Relaxed structures from a DFT study of the reaction H2* → 2 H* on Al-terminated RuAl(100) precovered with 5.6 I per nm²

They can include metastable forms and reference structures, such as a clean host or a free molecule. Learned potentials proposed many of the starting structures, and made any amorphous part.

A slab (Al48I6Ru36), relaxed in rev-vdW-DF2 with the first 48 atoms held:
90
Lattice="10.7907 0 0 -4.1503 9.9606 0 0 0 25" pbc="T T F"
Al 0 0 6
Al 4.15 0.83 6
Al 8.3 1.66 6
Al 1.66 2.49 6
Al 5.81 3.32 6
Al -0.83 4.15 6
Al 3.32 4.98 6
Al 7.471 5.81 6
Al 0.83 6.64 6
Al 4.98 7.471 6
Al -1.66 8.3 6
Al 2.49 9.131 6
Ru 2.075 0.415 7.496
Ru 6.225 1.245 7.496
Ru -0.415 2.075 7.496
Ru 3.735 2.905 7.496
Ru 7.886 3.735 7.496
Ru 1.245 4.565 7.496
Ru 5.395 5.395 7.496
Ru -1.245 6.225 7.496
Ru 2.905 7.056 7.496
Ru 7.055 7.886 7.496
Ru 0.415 8.716 7.496
Ru 4.565 9.546 7.496
Al 0 0 8.993
Al 4.15 0.83 8.993
Al 8.3 1.66 8.993
Al 1.66 2.49 8.993
Al 5.81 3.32 8.993
Al -0.83 4.15 8.993
Al 3.32 4.98 8.993
Al 7.471 5.81 8.993
Al 0.83 6.64 8.993
Al 4.98 7.471 8.993
Al -1.66 8.3 8.993
Al 2.49 9.131 8.993
Ru 2.075 0.415 10.489
Ru 6.225 1.245 10.489
Ru -0.415 2.075 10.489
Ru 3.735 2.905 10.489
Ru 7.886 3.735 10.489
Ru 1.245 4.565 10.489
Ru 5.395 5.395 10.489
Ru -1.245 6.225 10.489
Ru 2.905 7.056 10.489
Ru 7.055 7.886 10.489
Ru 0.415 8.716 10.489
Ru 4.565 9.546 10.489
Al 10.771 0.001 11.972
Al 4.155 0.837 11.98
Al 8.286 1.664 12.008
Al 1.674 2.505 11.971
Al 5.832 3.302 12.001
Al -0.866 4.173 11.982
Al 3.327 4.963 11.97
Al 7.479 5.805 12.019
Al 0.814 6.656 11.979
Al 5.003 7.456 11.985
Al -1.655 8.29 11.984
Al 2.495 9.132 11.98
Ru 2.042 0.437 13.493
Ru -0.395 2.088 13.479
Ru 3.758 2.882 13.517
Ru 1.231 4.604 13.467
Ru 5.376 5.357 13.534
Ru 2.939 7.026 13.5
Ru 7.078 7.921 13.508
Ru 0.419 8.734 13.473
Ru 4.549 9.512 13.518
Ru 6.227 1.216 13.577
Ru 7.864 3.728 13.588
Ru -1.243 6.259 13.629
Al -0.832 4.141 14.791
Al 10.74 0.031 14.892
Al 4.115 0.8 14.903
Al 8.337 1.635 14.922
Al 1.676 2.54 14.866
Al 3.287 4.918 14.878
Al 7.424 5.84 14.922
Al 0.872 6.711 14.883
Al 5.04 7.443 14.892
Al -1.64 8.363 14.914
Al 2.478 9.087 14.905
Al 5.809 3.277 15.002
I 9.597 0.877 17.302
I 2.06 3.782 17.283
I 6.281 6.737 17.313
I 2.099 7.832 17.299
I -1.256 9.642 17.29
I 5.934 2.721 17.549
